{"formula": "LaZrAs", "sg": "I4/mmm", "xc": "r²SCAN+rVV10", "density [g/cm³]": 6.84, "energy above the lowest-energy combination of other phases [meV per atom]": 75, "E_coh per atom [eV atom⁻¹]": 5.56, "density of states at the Fermi level [per eV per atom]": 0.57}
{"formula": "YMgNi", "sg": "P-62m", "xc": "r2SCAN meta-GGA", "density [g/cm³]": 4.75, "E_coh per atom [eV atom⁻¹]": 3.75, "density of states at the Fermi level [per eV per atom]": 0.913}
{"formula": "Sr5La7Cu12O36", "sg": "C2", "xc": "r2SCAN meta-GGA", "density [g/cm³]": 6.74, "energy above the lowest-energy combination of other phases [meV per atom]": 34, "E_coh per atom [eV atom⁻¹]": 5.08}
{"formula": "LaCu2P2", "sg": "I4/mmm", "xc": "r2SCAN meta-GGA", "density [g/cm³]": 6.39, "energy above the lowest-energy combination of other phases [meV per atom]": -6, "E_coh per atom [eV atom⁻¹]": 4.54, "density of states at the Fermi level [per eV per atom]": 0.30}
{"formula": "Au2Be", "sg": "I4/mmm", "xc": "GGA-PBE", "density [g/cm³]": 15.25, "energy above the lowest-energy combination of other phases [meV per atom]": -44, "E_coh per atom [eV atom⁻¹]": 3.41, "density of states at the Fermi level [per eV per atom]": 0.25}
{"formula": "Pt2Ge", "sg": "Fm-3m", "xc": "r2SCAN meta-GGA", "density [g/cm³]": 15.50, "E_coh per atom [eV atom⁻¹]": 5.47, "density of states at the Fermi level [per eV per atom]": 0.715}
{"formula": "Th3C2N", "sg": "P-3m1", "xc": "r2SCAN meta-GGA", "density [g/cm³]": 10.80, "energy above the lowest-energy combination of other phases [meV per atom]": -5, "E_coh per atom [eV atom⁻¹]": 7.18, "density of states at the Fermi level [per eV per atom]": 0.27}
{"formula": "BaBi2", "sg": "Cmcm", "xc": "r²SCAN+rVV10", "density [g/cm³]": 8.37, "E_coh per atom [eV atom⁻¹]": 3.23, "density of states at the Fermi level [per eV per atom]": 0.244}
{"formula": "Ni6SnGe3Si2", "sg": "Pmn21", "xc": "r2SCAN meta-GGA", "density [g/cm³]": 7.69, "energy above the lowest-energy combination of other phases [meV per atom]": 66, "E_coh per atom [eV atom⁻¹]": 4.63, "density of states at the Fermi level [per eV per atom]": 0.26}
{"formula": "β-ditantalum nitride", "measured": "Ta2N (P63/mmc): cohesive energy 7.98 eV per atom (atomization enthalpy at 298 K, thermochemical cycle); Ta2N (hexagonal): density 15.86 g/cm³", "xc": "r2SCAN meta-GGA", "density [g/cm³]": 15.67, "energy above the lowest-energy combination of other phases [meV per atom]": -111, "E_coh per atom [eV atom⁻¹]": 7.94, "density of states at the Fermi level [per eV per atom]": 0.29}
{"formula": "RbGeCl3 (rubidium germanium chloride)", "sg": "R3c", "xc": "r²SCAN+rVV10", "density [g/cm³]": 2.97, "E_coh per atom [eV atom⁻¹]": 3.31}
{"formula": "Rb2CuHS2", "sg": "P2_1/m", "xc": "r²SCAN+rVV10", "density [g/cm³]": 3.02, "energy above the lowest-energy combination of other phases [meV per atom]": 22, "E_coh per atom [eV atom⁻¹]": 3.25}
{"formula": "Ruddlesden–Popper antiperovskite Li7O2Br3", "xc": "r2SCAN meta-GGA", "density [g/cm³]": 3.18, "energy above the lowest-energy combination of other phases [meV per atom]": 23, "E_coh per atom [eV atom⁻¹]": 3.57}
{"formula": "HoRhSi3", "sg": "I4mm", "xc": "r2SCAN meta-GGA", "density [g/cm³]": 7.01, "energy above the lowest-energy combination of other phases [meV per atom]": 22, "density of states at the Fermi level [per eV per atom]": 0.28}
{"formula": "Na2SrCuH5", "sg": "I4/mcm", "xc": "r2SCAN meta-GGA", "density [g/cm³]": 3.05, "energy above the lowest-energy combination of other phases [meV per atom]": -24, "E_coh per atom [eV atom⁻¹]": 2.56}
{"formula": "LaCeSiI", "sg": "P3m1", "xc": "r2SCAN meta-GGA", "density [g/cm³]": 5.44, "energy above the lowest-energy combination of other phases [meV per atom]": 56, "E_coh per atom [eV atom⁻¹]": 4.53, "density of states at the Fermi level [per eV per atom]": 0.50}